Within DD-PBE0 on HSE06 geometries, Y on Al's site next to Zr on Al's site in wurtzite AlN in P63mc (charge -1, spin 1, about Cs symmetry, nucleus: Zr with 5 N at 2.10 to 2.79 Å, part of the defect and with the most spin) (remark: hardly checked against measurements for such a metal; sensitive to the k-mesh; much of the isotropic part may be the PAW potential's error; the isotropic part is numerically unsure by about 3 MHz; the orbital term is left out, and may be large; the isotropic part lacks core polarization) is found to have an isotropic ⁹¹Zr hyperfine coupling a of 15.1 MHz. Within DFT-r2SCAN, the Fe–S complex (Fe_Ga–S_N) in gallium nitride (lowest-energy configuration for each charge state) (remark: not checked against measurements) is found to have a lowest principal value of the elastic dipole (positive if it expands the crystal) (charge 0) of 15.2 eV, a middle principal value of the elastic dipole (positive if it expands the crystal) (charge 0) of 16.4 eV and a highest principal value of the elastic dipole (positive if it expands the crystal) (charge 0) of 17.6 eV. An O atom (neighbours Ga at 1.83 Å (which has 4 O), Zn at 1.88 Å (4 O), In at 2.15 Å (6 O)) in a-In–Ga–Zn–O with cation ratio In:Ga:Zn = 1:4:1 (melt-quench model no. 8, without defects, 1 eV smearing, energy calibration from the experimental ZnO peak position) was studied in LAK with a full core hole on r2SCAN geometries (remark: not checked against measurements; a learned potential made the glass), where its peak cross-section of the O K-edge absorption (1st of 4 peaks) equals 1.10 Mb, its peak cross-section of the O K-edge absorption (2nd of 4 peaks) equals 0.94 Mb, its peak cross-section of the O K-edge absorption (3rd of 4 peaks) equals 0.92 Mb and its peak cross-section of the O K-edge absorption (4th of 4 peaks) equals 0.38 Mb. the reaction IrCl3* → IrCl2* + Cl* on Si-terminated IrSi(011) (axes b < a < c) precovered with 3.8 N(CH3)2 per nm² (slab cell with a surface area of 1.57 nm²) was studied in harmonic transition-state theory on RPBE//rev-vdW-DF2 (remark: the saddle has no imaginary mode on a rigid slab; the layer rearranges into a higher form than its reference, and a lower one may exist; an earlier saddle may be higher; may be too fast, as any rise to the separated fragments isn't counted), where its log10 of the reaction probability per collision from the gas (300 °C, if the layer doesn't block it) equals 0.0. Within DFT-r2SCAN, the Hf–Si complex (Hf_Y–Si_Y) in cubic yttria in Ia-3 (q = 0, 6-fold coordinated Y site, host Y–O bond lengths 2.25–2.33 Å) is found to have a Bader charge of O (one atom 4.7 Å from the defect's centre) of -1.46 e, a Bader charge of Y (one atom 4.8 Å from the defect's centre) of 2.17 e and a Bader charge of O (one atom 4.9 Å from the defect's centre) of -1.45 e. pyridine adsorbed on Si(111), with one F on each top Si atom (coverage 0.87 × 10¹⁴ cm⁻², molecular state) was studied in r2SCAN+rVV10 (remark: an idealized termination), where its shortest bond from adsorbate N to surface Si equals 1.95 Å, its largest change in C-C bond length on adsorption equals -0.010 Å and its largest change in C-N bond length on adsorption equals 0.010 Å. Within r2SCAN+rVV10, the reaction Sn-O + HF → Sn-F + H-O of one molecule with one Sn-O bond in amorphous ZnSnO3 network (reaction product for a single bond of length 2.05 Å selected for low TS energy, target Sn bound to 6 O, departing O bound to 3 Sn at 109° and 144° from the bond) (remark: a learned potential made the glass; other bonds change too; the attacked bond doesn't fully break) is found to have a distance from the attacked Sn to the leaving O of 2.19 Å, a distance from the attacked Sn to the molecule's F of 2.52 Å, a distance from the molecule's F to the transferred H of 1.84 Å and a distance from the leaving O to the transferred H of 1.00 Å. Within DFT-r2SCAN, ruthenium monosilicide in Pm-3m (compressive loading in the [100] direction, uniaxial stress state) is found to have a distance between the Ru-Ru neighbours that the load stretches most (at 0% compressive strain) of 2.913 Å, a distance between the Ru-Ru neighbours that the load stretches most (at 0.8% compressive strain) of 2.918 Å, a distance between the Ru-Ru neighbours that the load stretches most (at 2% compressive strain) of 2.926 Å, a distance between the Ru-Ru neighbours that the load stretches most (at 4% compressive strain) of 2.939 Å, a distance between the Ru-Ru neighbours that the load stretches most (at 6% compressive strain) of 2.953 Å and a distance between the Ru-Ru neighbours that the load stretches most (at 8% compressive strain) of 2.968 Å. Within DFT-r2SCAN, vacancy-mediated migration of Mo in Al1 C1 Ta2 in P63/mmc (occupying the Al lattice site, associated with a missing Al atom) (remark: not checked against measurements; activation energies built on it missed their lab check) is found to have a migration barrier (within the (001) plane) of 1.38 eV and a top of the highest hop in which the guest moves (above the lowest guest-vacancy pair) of 1.38 eV. A Cl atom (bonded to Si, and to Ru of the surface; one of 2 alike) of intact adsorbed SiMe2Cl2 on adsorbate-free Ru(0001) (at a coverage of 0.99/nm²) was studied in PBEsol ΔSCF on r2SCAN+rVV10 geometries (remark: its lab check passed, but had no case like this; at best metastable, as a reacted form is lower), where its core-level Cl 2p3/2 binding energy (from the Fermi level, calibrated to one measured line) equals 200.20 eV. diffusion of the pair of substitutional Sb and a vacancy on Si sites along the (112)[1-10] symmetric tilt grain boundary in C11b WSi2 was studied in DFT-PBEsol (remark: not checked against measurements), where its migration barrier (along [1-10]) equals 3.22 eV, its migration barrier (along [11-1]) equals 4.41 eV, its migration barrier in the easiest direction minus the bulk's equals 2.16 eV and its migration barrier in the easiest direction minus the bulk's, plus the segregation energy equals -1.05 eV. Within PBEsol on r2SCAN+rVV10 geometries, a free-standing (211) film of 5 cation layers cut from antipolar orthorhombic (Pbca) Hf0.5Zr0.5O2 (indexed on a 10.0 × 5.2 × 5.1 Å cell, Hf and Zr in alternate planes, in-plane lattice relaxed, with areas as cut, bare) (remark: not checked against measurements) is found to have a surface energy (mean of both faces) of 1.19 J/m², an energy relative to the bulk monoclinic (P21/c) phase of 375.9 meV per cation, an energy of the crystal that it was cut from relative to the bulk monoclinic (P21/c) phase of 40.9 meV per cation and a magnitude of the difference between its faces' vacuum levels of 0.05 eV. Within LAK on r2SCAN geometries, an H atom (neighbours Ga at 1.54 Å (which has 4 O); nearest O at 2.34 and 2.38 Å) at an O vacancy holding one H (charge -1; as H on metal; the missing O was bonded to 1 In and 2 Ga; nearest metals Ga at 1.5 Å, In at 1.6 Å, Ga at 2.3 Å, Ga at 3.3 Å and In at 3.4 Å) in amorphous In-Ga-O with In:Ga = 1:2 (remark: such values missed their lab check, which had only other elements; a learned potential made the glass; metals trap two of the electrons, and in HSE06 such forms are almost never as stable as charge +1) is found to have a quadrupole coupling C_Q of ²H of 0.076 MHz and a field-gradient asymmetry η of 0.10. Interstitial C in beta-Ga2O3 in C2/m (charge +1, spin 1/2, about C1 symmetry, nucleus: C with 2 O at 1.34 to 1.40 Å and 1 Ga at 1.89 Å, part of the defect and with the most spin) was studied in DD-PBE0 on HSE06 geometries (remark: this charge is never the stable one), where its isotropic ¹³C hyperfine coupling a equals 114 MHz, its axial ¹³C hyperfine coupling b (A∥ = a + 2b) equals 74.3 MHz and its net spin on the atom (in its Voronoi cell) equals 0.660 electrons. Within DFT-HSE06, the F–S complex (F_O–S_O) in α-quartz silica (charge 0, spin 1/2, about C1 symmetry, nucleus: F with 1 Si at 1.58 Å, part of the defect, 2.88 Å from the atom with the most spin) (remark: this charge is never the stable one) is found to have a net spin on the atom (in its Voronoi cell) of 0.001 electrons. the silyl-transfer reaction NiCl2 + Si2Cl6 → Ni(SiCl3)Cl + SiCl4 in the gas phase was studied in ωB97M-V//ωB97X-D3(BJ) (remark: not checked against measurements; an atom bridges the metal and another atom in the product), where its reaction enthalpy at 298 K equals 4.6 kJ/mol, its Gibbs energy of reaction at 100 °C and 1 bar equals 3.0 kJ/mol, its Gibbs energy of reaction at 200 °C and 1 bar equals 1.6 kJ/mol, its Gibbs energy of reaction at 300 °C and 1 bar equals 0.0 kJ/mol and its Gibbs energy of reaction at 400 °C and 1 bar equals -1.7 kJ/mol. the aqueous cleavage of the Si-Si bond of SiF3-SiH2PH2 (a cluster model of phosphorus-doped silicon) by OH⁻ (3 further explicit waters, etchant at 1 mol/L, associative path) was studied in r2SCAN-D4/SMD//B3LYP-D4 (remark: this method missed its lab check), where its Gibbs energy of the first intermediate relative to the separated reactants (adduct, 25 °C) equals -65.2 kJ/mol, its Gibbs energy of the second transition state relative to the separated reactants (Si-Si breaks, 25 °C) equals -0.3 kJ/mol, its Gibbs energy of the second intermediate relative to the separated reactants (with the bond broken and a new group on the center, 25 °C) equals -17.7 kJ/mol and its Gibbs energy of the product complex relative to the separated reactants (25 °C) equals -170.8 kJ/mol. The reaction O-H* + SnMe(NMe2)3 → O-SnMe(NMe2)2* + HNMe2 (first ligand exchange) on amorphous InGaZnO4 with 6.9 OH per nm² (1.16 nm² cell) was studied in HSE06-D3(BJ)//r2SCAN+rVV10 (remark: not checked against measurements; one patch of a glass that a learned potential made), where its adsorption energy before reaction (negative if bound) equals -1.83 eV, its reaction energy (from the separated reactants to the separated products) equals -2.01 eV, its reaction energy (from the separated reactants to the adsorbed products, before desorption) equals -2.81 eV and its desorption energy of the gaseous product equals 0.80 eV. Within DFT-HSE06, substitutional Re on the Al site (Re_Al) in aluminum antimonide is found to have an emission width at 300 K (hole capture at charge -1) of 0.24 eV. Al on C's site next to a vacancy of C in C in Fd-3m (charge 0, spin 1/2, about Cs symmetry, nucleus: C with 3 C at 1.51 to 1.53 Å and 1 Al at 1.98 Å, 4.04 Å from the atom with the most spin) was studied in r2SCAN on HSE06 geometries, where its net spin on the atom (in its Voronoi cell) equals 0.163 electrons. Within DFT-PBEsol, S transport along the Σ7 symmetric tilt grain boundary of fcc Cu (boundary plane (321), tilt axis [-111]) (remark: the same calculation in r2SCAN missed its lab check; may depend on the cell's width) is found to have an activation energy in the easiest direction minus the bulk's of -0.24 eV and an activation energy in the easiest direction minus the bulk's, plus the segregation energy of -1.27 eV. intragranular diffusion of Hf in bulk Rh was studied in DFT-PBEsol (remark: the same calculation in r2SCAN missed its lab check), where its energy of the substitutional Hf above the most stable state of Hf there equals 0.00 eV and its energy of the pair of substitutional Hf and a vacancy on Rh sites above the most stable state of Hf there equals 1.91 eV. Hf0.5Zr0.5O2 (Pca2₁) (Hf16Zr16O64 SQS supercell, one configuration, matched to the polar phase's (011) plane at +2% biaxial strain, own lowest-energy orientation) was studied in DFT-r2SCAN (remark: not checked against measurements), where its energy relative to the polar Pca21 film equals 0.0 meV per formula unit. Vacancy-mediated migration of Rh in niobium in Im-3m (occupying the Nb lattice site, associated with a missing Nb atom) was studied in optB86b-vdW on r2SCAN geometries (remark: not checked against measurements), where its migration barrier (in all three dimensions) equals 1.55 eV, its top of the highest hop in which the guest moves (above the lowest guest-vacancy pair) equals 1.55 eV and its solute-vacancy binding energy (positive if they attract) equals 0.22 eV. An O atom (bonded to 4 In; 3.39 Å from the defect) at an O vacancy (charge +2; the missing O was bonded to 3 In and 1 Zn; nearest metals Zn at 2.1 Å, In at 2.4 Å, In at 2.5 Å, In at 2.6 Å and In at 3.1 Å) in amorphous In-Zn oxide (In:Zn = 5:1) was studied in DFT-r2SCAN (remark: not checked against measurements; a learned potential made the glass; without the cell's charged background, about 0.2 eV higher per unit of positive charge; with the core hole its sign may differ), where its initial-state O 1s binding-energy shift (relative to its element's mean in the defect-free film) equals 0.27 eV and its initial-state O 1s binding-energy shift (relative to the same atom without the defect) equals 0.08 eV. gaseous OsOCl4 (name: tetrachlorooxoosmium) was studied in CCSD(T)//ωB97X-D3(BJ) (remark: not checked against measurements), where its vertical ionization energy equals 10.30 eV, its adiabatic ionization energy equals 10.25 eV, its vertical electron affinity equals 3.17 eV, its adiabatic electron affinity equals 3.82 eV and its anion vertical detachment energy equals 4.09 eV. gaseous Rh(OMe) (name: methoxorhodium) was studied in binary-encounter-Bethe (BEB) theory on G0W0 levels//ωB97X-D3(BJ) (remark: not checked against measurements), where its peak total electron-impact ionization cross section equals 13.1 Å² and its electron energy at the peak of the ionization cross section equals 75 eV. The band of the antisymmetric Si-C stretch of CH3 bonded to Si (mixed with the rock of CH3 bonded to Si; one mode per cell) at the reacting site after the step S-H* + SiMe3(NMe2) → S-SiMe3* + HNMe2 on zinc-blende ZnS(110), with one H2S for each top Zn, a third of them split into SH and H (1.2 nm² cell) was studied in rev-vdW-DF2 (remark: the product may have lower forms), where its mean length of the stretching bonds equals 1.868 Å. Al–N bond cleavage in AlCl2(H2O)-NHAl(OH)2(H2O) (a cluster model of AlN) by HCl in aqueous solution (reactants plus 3 explicit H2O, preformed etchant complex conc. 1 M, incoming group attaches to the metal first) was studied in PBE0-D3(BJ)/SMD//B3LYP-D4 (remark: this method missed its lab check; the change with temperature is unreliable; a structure keeps a stray imaginary mode; the metal has fewer neighbors than in many solids, so may react far more easily than its film; the metal may hold too few waters; ωB97M-V's barriers on metals are below measured ones; forms with a further bridge, which can be much lower, were left out), where its log10 of the Eyring rate per bond in s⁻¹ (80 °C, 1 mol/L of preassociated etchant) equals 0.8. The etch step SOCl2(g) → Cl (on 1 Si) + SOCl (on 1 Ge) (SOCl2 breaking its S-Cl bond) on unpassivated Si0.5Ge0.5(100), p(2×2) buckled-dimer reconstruction (A_cell = 1.22 nm²) was studied in r2SCAN+rVV10 (remark: not checked against measurements; one random arrangement of the alloy), where its adsorption energy before reaction (negative if bound) equals -1.15 eV and its reaction energy (from the separated reactants to the product) equals -3.10 eV. Vacancy-mediated migration of Pd in diniobium nitride in P-31m (occupying the Nb lattice site, associated with a missing Nb atom) was studied in RPBE on r2SCAN geometries (remark: the same calculation in r2SCAN missed its lab check), where its activation energy of diffusion at a fixed vacancy concentration equals 2.73 eV. Within DFT-HSE06, interstitial P in ceria (CeO2) in Fm-3m (remark: a lower state may be missing; r2SCAN misplaces the host's 4f levels; an unsure finite-size correction; the host's gap may be too narrow; this method missed its lab check) is found to have a transition level above valence band (+5/+4) of 2.61 eV and a transition level below conduction band (+5/+4) of 1.02 eV.